- Co₃Pd₅Ni₂ (P3m1, #156): DFT-PBE unit-cell edge length a 2.686 Å, unit-cell edge length c 21.37 Å, ρ_calc 10.27 g/cm^3, mean nearest-neighbour distance 2.557 Å, minimum first-shell distance around Pd 2.603 Å, longest Pd bond length in the first coordination shell 2.854 Å